Relaxed structures from a DFT study of CHOH adsorbed on Ir(111) precovered with 1.9 (EtCp) per nm²

They can include metastable forms and reference structures, such as a clean host or a free molecule. Learned potentials proposed many of the starting structures, and made any amorphous part.

A slab (C22H29Ir150O), relaxed in rev-vdW-DF2 with the first 100 atoms held:
202
Lattice="13.643 0 0 -6.8215 11.8152 0 0 0 30" pbc="T T F"
Ir 1.364 0.788 6
Ir 4.093 0.788 6
Ir 6.821 0.788 6
Ir 9.55 0.788 6
Ir 12.279 0.788 6
Ir 0 3.151 6
Ir 2.729 3.151 6
Ir 5.457 3.151 6
Ir 8.186 3.151 6
Ir 10.914 3.151 6
Ir -1.364 5.514 6
Ir 1.364 5.514 6
Ir 4.093 5.514 6
Ir 6.822 5.514 6
Ir 9.55 5.514 6
Ir -2.729 7.877 6
Ir 0 7.877 6
Ir 2.729 7.877 6
Ir 5.457 7.877 6
Ir 8.186 7.877 6
Ir -4.093 10.24 6
Ir -1.364 10.24 6
Ir 1.364 10.24 6
Ir 4.093 10.24 6
Ir 6.822 10.24 6
Ir 0 0 8.228
Ir 2.729 0 8.228
Ir 5.457 0 8.228
Ir 8.186 0 8.228
Ir 10.914 0 8.228
Ir -1.364 2.363 8.228
Ir 1.364 2.363 8.228
Ir 4.093 2.363 8.228
Ir 6.822 2.363 8.228
Ir 9.55 2.363 8.228
Ir -2.729 4.726 8.228
Ir 0 4.726 8.228
Ir 2.729 4.726 8.228
Ir 5.457 4.726 8.228
Ir 8.186 4.726 8.228
Ir -4.093 7.089 8.228
Ir -1.364 7.089 8.228
Ir 1.364 7.089 8.228
Ir 4.093 7.089 8.228
Ir 6.821 7.089 8.228
Ir -5.457 9.452 8.228
Ir -2.729 9.452 8.228
Ir 0 9.452 8.228
Ir 2.729 9.452 8.228
Ir 5.457 9.452 8.228
Ir 0 1.575 10.456
Ir 2.729 1.575 10.456
Ir 5.457 1.575 10.456
Ir 8.186 1.575 10.456
Ir 10.914 1.575 10.456
Ir -1.364 3.938 10.456
Ir 1.364 3.938 10.456
Ir 4.093 3.938 10.456
Ir 6.822 3.938 10.456
Ir 9.55 3.938 10.456
Ir -2.729 6.301 10.456
Ir 0 6.301 10.456
Ir 2.729 6.301 10.456
Ir 5.457 6.301 10.456
Ir 8.186 6.301 10.456
Ir -4.093 8.665 10.456
Ir -1.364 8.665 10.456
Ir 1.364 8.665 10.456
Ir 4.093 8.665 10.456
Ir 6.821 8.665 10.456
Ir -5.457 11.027 10.456
Ir -2.729 11.027 10.456
Ir 0 11.027 10.456
Ir 2.729 11.027 10.456
Ir 5.457 11.027 10.456
Ir 1.364 0.788 12.684
Ir 4.093 0.788 12.684
Ir 6.821 0.788 12.684
Ir 9.55 0.788 12.684
Ir 12.279 0.788 12.684
Ir 0 3.151 12.684
Ir 2.729 3.151 12.684
Ir 5.457 3.151 12.684
Ir 8.186 3.151 12.684
Ir 10.914 3.151 12.684
Ir -1.364 5.514 12.684
Ir 1.364 5.514 12.684
Ir 4.093 5.514 12.684
Ir 6.822 5.514 12.684
Ir 9.55 5.514 12.684
Ir -2.729 7.877 12.684
Ir 0 7.877 12.684
Ir 2.729 7.877 12.684
Ir 5.457 7.877 12.684
Ir 8.186 7.877 12.684
Ir -4.093 10.24 12.684
Ir -1.364 10.24 12.684
Ir 1.364 10.24 12.684
Ir 4.093 10.24 12.684
Ir 6.822 10.24 12.684
Ir 0.004 -0.001 14.899
Ir 2.731 0.004 14.911
Ir 8.188 0.007 14.901
Ir 10.918 0.021 14.92
Ir 1.377 2.361 14.911
Ir 4.081 2.358 14.91
Ir 6.823 2.36 14.904
Ir 9.556 2.363 14.913
Ir 12.268 2.353 14.902
Ir 0.002 4.737 14.903
Ir 2.73 4.74 14.899
Ir 5.455 4.739 14.904
Ir 8.197 4.722 14.899
Ir 10.908 4.714 14.898
Ir -4.09 7.088 14.891
Ir -1.354 7.081 14.902
Ir 1.361 7.071 14.927
Ir 4.093 7.084 14.917
Ir 6.8 7.076 14.914
Ir 0.004 9.45 14.89
Ir 2.732 9.444 14.904
Ir 5.451 9.447 14.901
Ir -5.455 9.462 14.898
Ir -2.727 9.474 14.913
Ir -1.377 11.808 14.898
Ir -0.018 1.578 17.048
Ir 5.48 1.586 17.044
Ir -1.351 3.931 17.036
Ir 4.097 3.929 17.044
Ir 6.808 3.942 17.043
Ir -4.089 8.636 17.049
Ir 1.351 3.932 17.064
Ir -2.748 6.32 17.062
Ir 8.204 6.31 17.062
Ir -1.354 8.673 17.07
Ir 1.333 8.692 17.056
Ir 4.106 8.688 17.148
Ir 6.845 8.679 17.055
Ir 0.004 11.012 17.069
Ir 2.719 11 17.057
Ir 5.469 11.024 17.068
Ir 8.167 1.548 17.154
Ir 9.539 3.962 17.249
Ir 2.72 6.296 17.247
Ir -5.468 11.01 17.154
Ir 10.929 1.544 17.33
Ir 2.717 1.601 17.258
Ir -0.028 6.299 17.314
Ir 5.499 6.31 17.323
Ir -2.713 10.997 17.327
C 8.687 1.859 19.194
C 8.822 3.345 19.248
C -0.176 6.151 19.196
C 2.91 7.202 19.25
C 4.108 8.09 19.19
C -4.967 11.339 19.197
C 4.184 0.059 19.336
C 2.022 1.009 19.253
C 3.422 1.337 19.301
C 11 2.446 19.335
C 10.212 3.708 19.301
H 0.201 4.314 19.274
C 3.325 5.829 19.308
C 4.811 5.81 19.34
C 5.293 7.17 19.346
C 10.091 1.326 19.351
C -3.576 10.779 19.353
H 8.058 6.317 19.537
H 5.449 11.23 19.545
H 1.234 1.656 19.642
H 8.017 3.976 19.624
H 1.959 7.57 19.637
H 6.909 8.556 19.621
H -3.88 8.666 19.603
H -1.357 9.022 19.624
H 3.828 2.254 19.732
H 10.594 4.632 19.738
H 2.731 5.026 19.748
H 2.938 11.048 19.691
H 5.18 0.01 19.778
H 7.921 1.407 19.841
H 11.993 2.419 19.785
H 5.352 4.971 19.783
H 4.095 8.975 19.837
H -5.738 10.906 19.85
O -0.006 5.051 19.93
H -0.413 6.992 19.867
C 6.473 7.677 20.143
C 10.293 0.076 20.177
C -3.407 9.508 20.151
C 7.568 6.673 20.466
C -1.981 9.141 20.531
C 4.913 11.504 20.477
H 12.289 0.512 20.953
H 7.172 5.798 21.005
H 9.758 0.255 21.132
H 8.346 7.133 21.093
H 6.052 8.073 21.089
H -1.965 8.195 21.093
H -4.01 9.639 21.073
H -1.513 9.916 21.157
H 4.952 10.639 21.157

A slab (C22H29Ir150O), relaxed in rev-vdW-DF2 with the first 100 atoms held:
202
Lattice="13.643 0 0 -6.8215 11.8152 0 0 0 30" pbc="T T F"
Ir 1.364 0.788 6
Ir 4.093 0.788 6
Ir 6.821 0.788 6
Ir 9.55 0.788 6
Ir 12.279 0.788 6
Ir 0 3.151 6
Ir 2.729 3.151 6
Ir 5.457 3.151 6
Ir 8.186 3.151 6
Ir 10.914 3.151 6
Ir -1.364 5.514 6
Ir 1.364 5.514 6
Ir 4.093 5.514 6
Ir 6.822 5.514 6
Ir 9.55 5.514 6
Ir -2.729 7.877 6
Ir 0 7.877 6
Ir 2.729 7.877 6
Ir 5.457 7.877 6
Ir 8.186 7.877 6
Ir -4.093 10.24 6
Ir -1.364 10.24 6
Ir 1.364 10.24 6
Ir 4.093 10.24 6
Ir 6.822 10.24 6
Ir 0 0 8.228
Ir 2.729 0 8.228
Ir 5.457 0 8.228
Ir 8.186 0 8.228
Ir 10.914 0 8.228
Ir -1.364 2.363 8.228
Ir 1.364 2.363 8.228
Ir 4.093 2.363 8.228
Ir 6.822 2.363 8.228
Ir 9.55 2.363 8.228
Ir -2.729 4.726 8.228
Ir 0 4.726 8.228
Ir 2.729 4.726 8.228
Ir 5.457 4.726 8.228
Ir 8.186 4.726 8.228
Ir -4.093 7.089 8.228
Ir -1.364 7.089 8.228
Ir 1.364 7.089 8.228
Ir 4.093 7.089 8.228
Ir 6.821 7.089 8.228
Ir -5.457 9.452 8.228
Ir -2.729 9.452 8.228
Ir 0 9.452 8.228
Ir 2.729 9.452 8.228
Ir 5.457 9.452 8.228
Ir 0 1.575 10.456
Ir 2.729 1.575 10.456
Ir 5.457 1.575 10.456
Ir 8.186 1.575 10.456
Ir 10.914 1.575 10.456
Ir -1.364 3.938 10.456
Ir 1.364 3.938 10.456
Ir 4.093 3.938 10.456
Ir 6.822 3.938 10.456
Ir 9.55 3.938 10.456
Ir -2.729 6.301 10.456
Ir 0 6.301 10.456
Ir 2.729 6.301 10.456
Ir 5.457 6.301 10.456
Ir 8.186 6.301 10.456
Ir -4.093 8.665 10.456
Ir -1.364 8.665 10.456
Ir 1.364 8.665 10.456
Ir 4.093 8.665 10.456
Ir 6.821 8.665 10.456
Ir -5.457 11.027 10.456
Ir -2.729 11.027 10.456
Ir 0 11.027 10.456
Ir 2.729 11.027 10.456
Ir 5.457 11.027 10.456
Ir 1.364 0.788 12.684
Ir 4.093 0.788 12.684
Ir 6.821 0.788 12.684
Ir 9.55 0.788 12.684
Ir 12.279 0.788 12.684
Ir 0 3.151 12.684
Ir 2.729 3.151 12.684
Ir 5.457 3.151 12.684
Ir 8.186 3.151 12.684
Ir 10.914 3.151 12.684
Ir -1.364 5.514 12.684
Ir 1.364 5.514 12.684
Ir 4.093 5.514 12.684
Ir 6.822 5.514 12.684
Ir 9.55 5.514 12.684
Ir -2.729 7.877 12.684
Ir 0 7.877 12.684
Ir 2.729 7.877 12.684
Ir 5.457 7.877 12.684
Ir 8.186 7.877 12.684
Ir -4.093 10.24 12.684
Ir -1.364 10.24 12.684
Ir 1.364 10.24 12.684
Ir 4.093 10.24 12.684
Ir 6.822 10.24 12.684
Ir 8.185 -0.001 14.916
Ir -1.362 2.371 14.9
Ir 1.367 2.385 14.91
Ir 4.098 2.363 14.89
Ir 6.829 2.372 14.918
Ir 9.544 2.358 14.897
Ir -2.722 4.725 14.902
Ir 0.002 4.729 14.913
Ir 2.713 4.721 14.899
Ir 5.47 4.719 14.903
Ir 8.177 4.716 14.907
Ir -4.091 7.099 14.901
Ir -1.353 7.088 14.909
Ir 1.351 7.084 14.908
Ir 4.093 7.087 14.895
Ir 6.828 7.095 14.898
Ir -2.744 9.439 14.914
Ir 5.47 9.444 14.903
Ir 8.188 9.445 14.914
Ir 0.003 9.467 14.904
Ir 2.726 9.471 14.902
Ir -6.817 11.811 14.899
Ir -4.102 11.81 14.902
Ir -1.352 11.806 14.915
Ir 4.08 11.804 14.915
Ir 0.001 1.554 17.049
Ir 10.937 1.592 17.05
Ir -2.742 6.309 17.047
Ir 2.758 6.316 17.043
Ir 8.198 6.281 17.038
Ir 1.369 8.655 17.044
Ir 5.45 11.034 17.046
Ir 2.739 1.579 17.069
Ir 5.417 1.593 17.055
Ir 8.206 1.595 17.14
Ir 4.09 3.923 17.066
Ir 9.559 3.945 17.079
Ir 5.426 6.304 17.063
Ir 4.092 8.643 17.061
Ir -1.368 8.664 17.061
Ir -2.722 11.045 17.052
Ir -1.38 3.922 17.165
Ir -5.455 11.051 17.169
Ir 1.381 3.911 17.325
Ir 6.806 3.946 17.326
Ir -0.008 6.329 17.256
Ir -4.066 8.67 17.305
Ir 6.787 8.655 17.256
Ir -0.024 11.025 17.265
Ir 2.76 11.035 17.302
C 8.197 0.998 19.194
C 6.819 4.102 19.211
C -0.856 4.249 19.203
C -5.48 10.411 19.205
C 6.996 0.11 19.261
C 9.38 0.076 19.322
C 1.469 4.8 19.33
C -0.698 5.736 19.257
C 0.7 6.073 19.299
C 7.391 8.14 19.296
C 8.878 8.128 19.314
C -4.291 9.491 19.325
C 6.967 9.514 19.264
C 0.593 10.549 19.305
C 2.081 10.531 19.323
C 0.541 3.696 19.355
H 8.638 4.551 19.351
H 10.973 1.484 19.639
H 2.719 1.781 19.582
H -1.489 6.38 19.645
H 6.045 0.47 19.66
H 0.2 1.598 19.669
H 1.103 6.991 19.73
H 6.804 7.325 19.721
H 0.007 9.742 19.748
H 6.012 9.856 19.667
H -2.732 10.909 19.723
H 8.2 1.881 19.842
H 2.47 4.761 19.764
H -4.212 7.299 19.761
H 2.637 9.7 19.765
H -1.625 3.812 19.857
H 5.938 3.932 19.853
H -2.246 9.216 19.894
H -5.489 11.29 19.861
H 4.603 11.617 19.915
O 7.861 4.419 19.977
C 10.61 0.528 20.07
C -3.07 9.922 20.097
C 0.723 2.438 20.173
C 2.157 2.045 20.5
H 2.701 2.863 20.998
H 0.169 2.609 21.119
H 2.178 1.175 21.173
C 10.331 0.707 21.569
C -3.349 9.993 21.605
H 9.555 1.467 21.746
H -4.169 10.691 21.83
H -3.632 9.005 21.998
H 3.167 11.578 22.021
H 11.243 1.026 22.094
H -2.456 10.335 22.149

A slab (C22H29Ir150O), relaxed in rev-vdW-DF2 with the first 100 atoms held:
202
Lattice="13.643 0 0 -6.8215 11.8152 0 0 0 30" pbc="T T F"
Ir 1.364 0.788 6
Ir 4.093 0.788 6
Ir 6.821 0.788 6
Ir 9.55 0.788 6
Ir 12.279 0.788 6
Ir 0 3.151 6
Ir 2.729 3.151 6
Ir 5.457 3.151 6
Ir 8.186 3.151 6
Ir 10.914 3.151 6
Ir -1.364 5.514 6
Ir 1.364 5.514 6
Ir 4.093 5.514 6
Ir 6.822 5.514 6
Ir 9.55 5.514 6
Ir -2.729 7.877 6
Ir 0 7.877 6
Ir 2.729 7.877 6
Ir 5.457 7.877 6
Ir 8.186 7.877 6
Ir -4.093 10.24 6
Ir -1.364 10.24 6
Ir 1.364 10.24 6
Ir 4.093 10.24 6
Ir 6.822 10.24 6
Ir 0 0 8.228
Ir 2.729 0 8.228
Ir 5.457 0 8.228
Ir 8.186 0 8.228
Ir 10.914 0 8.228
Ir -1.364 2.363 8.228
Ir 1.364 2.363 8.228
Ir 4.093 2.363 8.228
Ir 6.822 2.363 8.228
Ir 9.55 2.363 8.228
Ir -2.729 4.726 8.228
Ir 0 4.726 8.228
Ir 2.729 4.726 8.228
Ir 5.457 4.726 8.228
Ir 8.186 4.726 8.228
Ir -4.093 7.089 8.228
Ir -1.364 7.089 8.228
Ir 1.364 7.089 8.228
Ir 4.093 7.089 8.228
Ir 6.821 7.089 8.228
Ir -5.457 9.452 8.228
Ir -2.729 9.452 8.228
Ir 0 9.452 8.228
Ir 2.729 9.452 8.228
Ir 5.457 9.452 8.228
Ir 0 1.575 10.456
Ir 2.729 1.575 10.456
Ir 5.457 1.575 10.456
Ir 8.186 1.575 10.456
Ir 10.914 1.575 10.456
Ir -1.364 3.938 10.456
Ir 1.364 3.938 10.456
Ir 4.093 3.938 10.456
Ir 6.822 3.938 10.456
Ir 9.55 3.938 10.456
Ir -2.729 6.301 10.456
Ir 0 6.301 10.456
Ir 2.729 6.301 10.456
Ir 5.457 6.301 10.456
Ir 8.186 6.301 10.456
Ir -4.093 8.665 10.456
Ir -1.364 8.665 10.456
Ir 1.364 8.665 10.456
Ir 4.093 8.665 10.456
Ir 6.821 8.665 10.456
Ir -5.457 11.027 10.456
Ir -2.729 11.027 10.456
Ir 0 11.027 10.456
Ir 2.729 11.027 10.456
Ir 5.457 11.027 10.456
Ir 1.364 0.788 12.684
Ir 4.093 0.788 12.684
Ir 6.821 0.788 12.684
Ir 9.55 0.788 12.684
Ir 12.279 0.788 12.684
Ir 0 3.151 12.684
Ir 2.729 3.151 12.684
Ir 5.457 3.151 12.684
Ir 8.186 3.151 12.684
Ir 10.914 3.151 12.684
Ir -1.364 5.514 12.684
Ir 1.364 5.514 12.684
Ir 4.093 5.514 12.684
Ir 6.822 5.514 12.684
Ir 9.55 5.514 12.684
Ir -2.729 7.877 12.684
Ir 0 7.877 12.684
Ir 2.729 7.877 12.684
Ir 5.457 7.877 12.684
Ir 8.186 7.877 12.684
Ir -4.093 10.24 12.684
Ir -1.364 10.24 12.684
Ir 1.364 10.24 12.684
Ir 4.093 10.24 12.684
Ir 6.822 10.24 12.684
Ir 8.184 0.009 14.913
Ir 10.913 0.012 14.905
Ir 12.269 2.346 14.908
Ir 1.368 2.378 14.908
Ir 4.09 2.384 14.905
Ir 6.836 2.358 14.908
Ir 9.553 2.36 14.912
Ir 0.007 4.712 14.908
Ir 2.728 4.72 14.913
Ir 5.445 4.715 14.915
Ir 8.193 4.725 14.904
Ir 10.907 4.718 14.901
Ir -4.091 7.096 14.897
Ir -1.363 7.091 14.889
Ir 1.366 7.086 14.903
Ir 4.09 7.081 14.893
Ir 6.814 7.103 14.914
Ir -2.731 9.449 14.902
Ir 0.001 9.44 14.884
Ir 5.471 9.439 14.915
Ir -5.459 9.453 14.913
Ir 2.724 9.451 14.891
Ir -6.807 11.804 14.905
Ir -4.111 11.811 14.91
Ir -1.354 11.81 14.913
Ir -1.353 3.938 17.049
Ir -0.035 6.278 17.034
Ir 2.741 10.991 17.038
Ir 5.441 11.038 17.041
Ir -2.71 11.053 17.048
Ir -0.005 1.572 17.062
Ir 2.729 1.557 17.053
Ir 5.449 1.575 17.06
Ir 6.806 3.95 17.054
Ir -2.728 6.31 17.069
Ir 2.727 6.327 17.129
Ir 5.468 6.303 17.059
Ir 8.182 6.282 17.051
Ir -4.058 8.653 17.131
Ir 4.052 8.664 17.061
Ir -0.02 11.067 17.08
Ir 9.552 3.986 17.176
Ir -1.357 8.642 17.197
Ir 1.36 8.674 17.198
Ir 8.169 1.589 17.263
Ir 10.937 1.577 17.279
Ir 1.339 3.928 17.28
Ir 4.11 3.935 17.318
Ir 6.791 8.643 17.291
Ir -5.461 11.044 17.284
C 0.003 8.879 18.718
C 9.554 3.396 19.234
C 2.697 5.793 19.186
C -4.537 8.948 19.183
C 8.809 1.092 19.3
C 10.297 1.097 19.311
C 8.372 2.461 19.25
C 10.738 2.466 19.274
C 1.962 3.515 19.325
C 1.513 4.881 19.265
C 3.881 4.888 19.291
C 7.744 8.343 19.268
O -0.01 10.258 19.261
C -4.774 10.425 19.27
C 7.454 10.682 19.32
C 3.461 3.51 19.374
C 6.731 9.367 19.355
H -2.824 6.012 19.511
H -0.942 10.446 19.514
H 0.015 8.177 19.568
H 8.236 0.266 19.722
H 7.421 2.804 19.668
H 11.696 2.794 19.681
H 0.551 5.222 19.653
H 4.832 5.242 19.699
H 7.596 7.335 19.663
H -4.022 11.098 19.685
H 10.866 0.279 19.757
H 1.388 2.703 19.776
H 2.686 6.697 19.808
H -3.751 8.518 19.815
H 4.695 9.9 19.812
H -6.629 11.575 19.769
H 3.865 1.46 19.859
H 5.262 2.525 19.988
H 5.064 8.188 19.989
H 8.561 5.076 20.112
C 4.181 2.464 20.191
C 5.469 9.199 20.168
C 9.475 4.485 20.303
C -2.971 5.419 20.435
H -2.034 4.87 20.62
H 9.317 3.973 21.275
H -3.119 6.122 21.269
C 3.909 2.64 21.692
C 5.731 9.409 21.666
H 2.835 2.556 21.917
H 6.108 10.422 21.87
H 4.249 3.627 22.041
H 6.478 8.692 22.04
H 4.806 9.271 22.244
H 4.437 1.871 22.275

A slab (C22H29Ir150O), relaxed in rev-vdW-DF2 with the first 100 atoms held:
202
Lattice="13.643 0 0 -6.8215 11.8152 0 0 0 30" pbc="T T F"
Ir 1.364 0.788 6
Ir 4.093 0.788 6
Ir 6.821 0.788 6
Ir 9.55 0.788 6
Ir 12.279 0.788 6
Ir 0 3.151 6
Ir 2.729 3.151 6
Ir 5.457 3.151 6
Ir 8.186 3.151 6
Ir 10.914 3.151 6
Ir -1.364 5.514 6
Ir 1.364 5.514 6
Ir 4.093 5.514 6
Ir 6.822 5.514 6
Ir 9.55 5.514 6
Ir -2.729 7.877 6
Ir 0 7.877 6
Ir 2.729 7.877 6
Ir 5.457 7.877 6
Ir 8.186 7.877 6
Ir -4.093 10.24 6
Ir -1.364 10.24 6
Ir 1.364 10.24 6
Ir 4.093 10.24 6
Ir 6.822 10.24 6
Ir 0 0 8.228
Ir 2.729 0 8.228
Ir 5.457 0 8.228
Ir 8.186 0 8.228
Ir 10.914 0 8.228
Ir -1.364 2.363 8.228
Ir 1.364 2.363 8.228
Ir 4.093 2.363 8.228
Ir 6.822 2.363 8.228
Ir 9.55 2.363 8.228
Ir -2.729 4.726 8.228
Ir 0 4.726 8.228
Ir 2.729 4.726 8.228
Ir 5.457 4.726 8.228
Ir 8.186 4.726 8.228
Ir -4.093 7.089 8.228
Ir -1.364 7.089 8.228
Ir 1.364 7.089 8.228
Ir 4.093 7.089 8.228
Ir 6.821 7.089 8.228
Ir -5.457 9.452 8.228
Ir -2.729 9.452 8.228
Ir 0 9.452 8.228
Ir 2.729 9.452 8.228
Ir 5.457 9.452 8.228
Ir 0 1.575 10.456
Ir 2.729 1.575 10.456
Ir 5.457 1.575 10.456
Ir 8.186 1.575 10.456
Ir 10.914 1.575 10.456
Ir -1.364 3.938 10.456
Ir 1.364 3.938 10.456
Ir 4.093 3.938 10.456
Ir 6.822 3.938 10.456
Ir 9.55 3.938 10.456
Ir -2.729 6.301 10.456
Ir 0 6.301 10.456
Ir 2.729 6.301 10.456
Ir 5.457 6.301 10.456
Ir 8.186 6.301 10.456
Ir -4.093 8.665 10.456
Ir -1.364 8.665 10.456
Ir 1.364 8.665 10.456
Ir 4.093 8.665 10.456
Ir 6.821 8.665 10.456
Ir -5.457 11.027 10.456
Ir -2.729 11.027 10.456
Ir 0 11.027 10.456
Ir 2.729 11.027 10.456
Ir 5.457 11.027 10.456
Ir 1.364 0.788 12.684
Ir 4.093 0.788 12.684
Ir 6.821 0.788 12.684
Ir 9.55 0.788 12.684
Ir 12.279 0.788 12.684
Ir 0 3.151 12.684
Ir 2.729 3.151 12.684
Ir 5.457 3.151 12.684
Ir 8.186 3.151 12.684
Ir 10.914 3.151 12.684
Ir -1.364 5.514 12.684
Ir 1.364 5.514 12.684
Ir 4.093 5.514 12.684
Ir 6.822 5.514 12.684
Ir 9.55 5.514 12.684
Ir -2.729 7.877 12.684
Ir 0 7.877 12.684
Ir 2.729 7.877 12.684
Ir 5.457 7.877 12.684
Ir 8.186 7.877 12.684
Ir -4.093 10.24 12.684
Ir -1.364 10.24 12.684
Ir 1.364 10.24 12.684
Ir 4.093 10.24 12.684
Ir 6.822 10.24 12.684
Ir 2.731 0.002 14.917
Ir 8.187 -0.001 14.896
Ir 10.918 0.005 14.91
Ir 1.376 2.354 14.919
Ir 4.082 2.352 14.901
Ir 6.82 2.376 14.904
Ir 9.565 2.365 14.905
Ir 12.267 2.352 14.915
Ir -2.725 4.739 14.901
Ir -0.005 4.737 14.9
Ir 2.725 4.726 14.877
Ir 5.47 4.716 14.9
Ir 8.173 4.718 14.9
Ir -4.081 7.08 14.916
Ir -1.367 7.085 14.916
Ir 1.346 7.073 14.917
Ir 4.087 7.094 14.888
Ir 6.823 7.093 14.892
Ir -0.009 9.445 14.894
Ir -5.453 9.465 14.902
Ir -2.719 9.465 14.934
Ir 2.73 9.463 14.897
Ir 5.463 9.481 14.913
Ir -1.379 11.808 14.901
Ir 6.816 11.807 14.924
Ir -0.001 1.609 17.039
Ir 5.481 1.593 17.039
Ir 8.158 1.593 17.043
Ir -1.365 3.929 17.042
Ir -4.126 8.645 17.04
Ir 4.094 8.629 17.048
Ir 1.383 8.675 17.047
Ir 9.531 3.941 17.058
Ir 1.388 3.954 17.065
Ir 4.079 3.966 17.063
Ir 2.749 6.29 17.07
Ir 5.45 6.317 17.075
Ir 8.162 6.308 17.072
Ir -1.338 8.668 17.149
Ir 6.819 8.652 17.073
Ir -5.456 11 17.145
Ir 0.01 11.021 17.052
Ir 2.695 11.013 17.136
Ir 2.719 1.617 17.278
Ir 10.899 1.599 17.256
Ir 6.821 3.945 17.343
Ir -2.758 6.289 17.266
Ir 0.039 6.299 17.308
Ir -2.694 11.032 17.283
Ir 5.448 10.996 17.347
C 10.128 1.009 19.238
C 6.75 3.978 19.234
C -1.361 8.05 19.195
C -4.907 11.297 19.186
C 3.123 11.341 19.184
C 4.253 0.053 19.344
C 2.057 0.97 19.269
C 3.451 1.317 19.312
C 11.531 1.316 19.316
C -2.136 5.781 19.301
C -0.648 5.769 19.322
C -0.174 7.131 19.326
C -2.562 7.155 19.262
C -3.509 10.778 19.271
C 12.27 0.025 19.365
H 5.143 4.947 19.378
C 4.499 10.757 19.36
H 9.342 1.667 19.614
H 1.427 8.529 19.632
H 4.094 8.66 19.571
H 6.639 8.848 19.589
H 1.268 1.608 19.673
H -2.724 4.971 19.735
H -3.517 7.493 19.669
H -3.314 9.797 19.707
H 3.84 2.236 19.758
H 11.941 2.224 19.763
H -0.087 4.94 19.761
H -5.629 10.807 19.847
H -0.678 10.95 19.818
H 2.328 10.918 19.815
H 6.16 0.893 19.851
H 7.515 3.527 19.89
H 1.864 6.845 19.93
H -1.359 8.927 19.856
H 6.414 11.781 19.861
O 5.812 4.529 19.995
C 5.55 0.014 20.12
C 1.056 7.581 20.074
C 4.62 9.463 20.131
C 6.02 8.994 20.496
H 5.978 8.027 21.02
H 4.029 9.604 21.06
H 6.532 9.714 21.155
C 0.773 7.782 21.569
C -1.531 11.807 21.634
H 0.006 8.554 21.737
H -2.103 10.912 21.924
H 4.718 0.875 21.953
H 0.418 6.849 22.033
H 1.687 8.096 22.095
H -0.582 11.801 22.19
